## Y3Ag2Al in P-3m1, (10-10) face, 4.4 Å thick
DFT (r2SCAN) results
calculated energy band gap: 0.00 eV

## La4SOSe4 in Amm2
DFT-PBEsol results
average volume per atom: 25.5 Å^3/atom

## Sc4IrNiCu2 in R-3m
DFT-PBEsol results
electronic density of states near the Fermi level (within about 0.4 eV): 0.674 states/eV per atom

## ScHCl in R-3m, sheet, 3 layers
N12 results
electron work function: 3.83 eV

## RuIn3 in Pnma, (100) face, 10.9 Å thick
HISS results
electron work function: 4.26 eV

## Sr2LaSbO6 in P21/c
hybrid DFT (HSE06) results
calculated maximum gap around the Fermi energy: 5.519 eV
calculated E_LUMO − E_HOMO: 5.519 eV

## SrPdRuGe2 in I-4m2, (100) face, 6.3 Å thick
LDA (VWN) results
electronic density of states near the Fermi level (within about 0.2 eV): 0.589 states/eV per atom

## Ni2Cu in C2/c, (001) face, 8.1 Å thick
HSEsol results
remark: doubtful: it includes the strain energy of another functional's geometry
E_surf: 1.44 J/m^2